Simulation summary

[Ir(NH3)4(H2O)2]4+ (solvent: water) (octahedral coordination, spin doublet) was studied in B3LYP-D4/C-PCM with 12 explicit outer waters, where its mean length of the Ir–ammine bonds equals 2.085 Å, its d_avg(Ir–OH₂) equals 2.113 Å, its number of solute–H···OH₂ hydrogen bonds to the outer waters equals 8 and its no. of H-bonds accepted from outer H₂O equals 1.

Within B3LYP-D4/C-PCM with 12 explicit outer waters, the aqueous species Ir(NH3)(H2O)5³⁺ (octahedral coordination, spin singlet) is found to have a mean length of the Ir–ammine bonds of 2.059 Å, a d_avg(Ir–OH₂) of 2.079 Å, a number of solute–H···OH₂ hydrogen bonds to the outer waters of 12 and a no. of H-bonds accepted from outer H₂O of 2.